Q: What does r²SCAN+rVV10 give for LiCa2NpSe4 [P2/m]?
A: The volume is 25.2 A^3/atom.

Q: What does r²SCAN+rVV10 give for CaGeBr4 [No. 5]?
A: The effective electron mass in the b direction is 0.29 m₀, the m_e* at 16° from [10−1] is 0.84 m₀ and the m_e* at 25° from [101] is 2.0 m₀.

Task: estimate the r2SCAN meta-GGA result for CaYSbO [P4/nmm].
Answer: DOS(E_F) (with SOC) 0.07 per eV per atom

Task: estimate the r2SCAN meta-GGA result for BiIrS [No. 29].
Answer: computed band gap 0.83 eV

Task: estimate the r2SCAN meta-GGA result for Mg9Ni4In11 [No. 65].
Answer: Ni-3d N(E_F) per eV per Ni atom 0.47, In-5s N(E_F) per eV per In atom 0.13 and In-5p N(E_F) per eV per In atom 0.32

Task: estimate the r2SCAN meta-GGA result for CeFe4As12 [No. 204].
Answer: net spin moment 0.00 μ_B/atom

Task: estimate the r2SCAN meta-GGA result for MoRh6Pt2 [No. 12].
Answer: volume 14.2 A^3/atom

Q: What does r²SCAN shifted to the HSE06 gap give for RbBiZnO3 [P21/m]?
A: The absorption threshold for vertical transitions at α = 1 μm⁻¹ is 3.58 eV, the computed offset of the absorption onset above the band gap is 0.22 eV, the absorption threshold for vertical transitions at α = 10 μm⁻¹ is 4.64 eV, the 589 nm absorption coefficient due to k-conserving transitions is 0.00 per μm and the ideal solar cell efficiency η (thickness L = 0.5 μm, direct absorption) is 0.9 %.

Q: What does r2SCAN meta-GGA give for Ag6ZrF12 [No. 148]?
A: The local magnetic moment on Ag is 0.22 Bohr magnetons.

Task: estimate the r²SCAN+rVV10 result for C16H12Cl2CuN2O6 [No. 2].
Answer: 2p orbital population per C atom (occupied states) 2.7, occupied C 2p band centre relative to the VBM -5.41 eV, 2p orbital population per O atom (occupied states) 4.8, occupied O 2p band centre relative to the VBM -4.38 eV, 3p orbital population per Cl atom (occupied states) 3.2 and occupied Cl 3p band centre relative to the VBM -4.70 eV

Q: What does r²SCAN+U give for Mg2NiNb2O8 [No. 15]?
A: The magnetic polarization J is 0.16 T.

Q: What does r2SCAN meta-GGA give for CaMgIn2 [No. 123]?
A: The reflectivity for light of wavelength 450 nm is 73 %, the reflectivity for light of wavelength 550 nm is 76 %, the reflectivity for light of wavelength 633 nm is 77 % and the reflectivity for light of wavelength 650 nm is 77 %.